[PBE0] MnSc14HfO24 (space group P-1): ΔEf = -3.64 eV atom⁻¹
[DFT (r2SCAN)] orthorhombic CsCuHfSe2S (space group Cmcm, No. 63), (001) slab: γ_surf = 0.38 J m-2
[hybrid DFT (HSE06)] monoclinic V4O9 (space group C2/m, No. 12): calculated band-gap energy = 0.00 eV
[r2SCAN+U] orthorhombic VWO5 (space group P212121, No. 19): ΔEf = -2.27 eV atom⁻¹
[DFT (r2SCAN)] SrCaO2 (space group I-42d): density = 3.39 g cm⁻³, energy relative to the most stable decomposition products = 233 meV/atom, cohesive energy = 5.25 eV atom⁻¹
[DFT (r2SCAN)] cubic Dy5Ga3O12 (space group Ia-3d, No. 230): ΔEf = -3.24 eV atom⁻¹
[HSE06 with spin-orbit coupling] trigonal BaAg2SiSe4 (space group P3121, No. 152): calculated band-gap energy = 2.15 eV; vs observed: BaAg2SiSe4 (tetragonal, I-42m): band gap 1.83 eV
[DFT (r2SCAN)] FeB-type TiSi (space group Pnma), (110) surface: electron work function = 4.06 eV
[DFT (r2SCAN)] rhombohedral BiIn2AsO6 (space group R3, No. 146), (0001) slab: γ_surf = 0.15 J m-2
[HSE06 with spin-orbit coupling] Li3Nb2VO6 (space group Cmcm): calculated band-gap energy = 1.89 eV
[r2SCAN+U] monoclinic CuScTi12O26 (space group C2/m, No. 12): calculated lowest direct bandgap = 0.27 eV
[r2SCAN+rVV10] monoclinic BeSi3B21As3 (space group Cm, No. 8): ΔEf = -0.11 eV atom⁻¹
[hybrid DFT (HSE06)] orthorhombic Li4Ba6Sr6Ag2Sc6Hf3O24Te6 (space group F222, No. 22): calculated fundamental gap including spin–orbit effects = 2.82 eV
[DFT (r2SCAN)] rhombohedral CsHf4N5 (space group R-3m, No. 166): density = 11.05 g cm⁻³, energy relative to the most stable decomposition products = 74 meV/atom, cohesive energy = 6.63 eV atom⁻¹, DOS(EF) = 0.17 per eV per atom
[DFT (r2SCAN)] tetragonal Th4Fe4AlSi3 (space group P4mm, No. 99): K0 = 76 GPa
[DFT (r2SCAN)] LaAc2GaN3 (space group P21): elastic shear modulus = 51 GPa, elastic modulus = 131 GPa
[r2SCAN+U] orthorhombic BaSr5Fe2Ga2O12 (space group Amm2, No. 38): V/N = 14.1 Å³/atom
[hybrid DFT (HSE06)] HgZn6O7 (space group R3): V/N = 12.6 Å³/atom
[DFT (r2SCAN)] tetragonal Pt3GaSb (space group P4/nmm, No. 129): net spin moment = 0.00 μ_B/atom
[DFT (r2SCAN)] hexagonal BaAu2Sn (space group P63/mmc, No. 194): V/N = 27.9 Å³/atom
[DFT (r2SCAN)] orthorhombic Co2Zn (space group Cmcm, No. 63): calculated band-gap energy = 0.00 eV
[DFT (r2SCAN)] orthorhombic LaPdGa (space group Pnma, No. 62): ΔEf = -0.89 eV atom⁻¹
[r2SCAN+rVV10] rhombohedral Ba3Ge2H2O6 (space group R-3m, No. 166): elastic shear modulus = 32 GPa, elastic modulus = 84 GPa
[DFT (r2SCAN)] orthorhombic ZnGeN2 (space group Pca21, No. 29), (010) slab: γ_surf = 1.82 J m-2